r2SCAN meta-GGA run on Ga1 Hf2 Ru5 Si2 in P4/mbm, no. 127 finished: mean Bader charge (Hf) = 1.75 e, mean Bader charge (Ru) = -1.07 e, mean Bader charge (Ga) = 0.36 e, mean Bader charge (Si) = 0.74 e
r2SCAN meta-GGA run on Ca1 Y2 in I4/mmm, no. 139 finished: mean Bader charge (Ca) = 1.03 e, mean Bader charge (Y) = -0.29 e